According to harmonic transition-state theory on rev-vdW-DF2, the reaction HCHO* → HCO* + H* on Ru(0001) precovered with 1.3 hfac per nm² (1.59 nm² cell, hfac: hexafluoroacetylacetonate) (remark: this method missed its lab check on clean surfaces' barriers; any barrier to entering the layer is left out) has a log₁₀ of the reaction probability per gas-surface collision at 300 °C, without blocking by the layer of 0.0. According to harmonic transition-state theory on optB88-vdW//rev-vdW-DF2, the reaction MoO2F2* → MoO2F* + F* on Mo(110) precovered with 10.7 O per nm² (1.12 nm² cell) (remark: the same calculation in rev-vdW-DF2 missed its lab check on clean surfaces' barriers; the layer has a lower arrangement that the search missed; the layer rearranges into a higher form than its reference, and a lower one may exist) has a log₁₀ of the reaction probability per gas-surface collision at 300 °C, without blocking by the layer of 0.0. According to harmonic transition-state theory on rev-vdW-DF2, the reaction Ir(C2H4)2(acac)* → Ir(CH3C(O)CC(CH3)O)(C2H4)2* + H* on Ir(111) precovered with 11.2 Al per nm² (1.61 nm² cell, acac: acetylacetonate) (remark: this method missed its lab check on clean surfaces' barriers; the barrier may be too high, as the path starts above the reactants' lowest state; the surface itself rearranges; the search may have missed a lower arrangement of the layer; may be too fast, as any rise to the separated fragments isn't counted) has a base-10 logarithm of the reactive sticking coefficient at 300 °C of 0.0.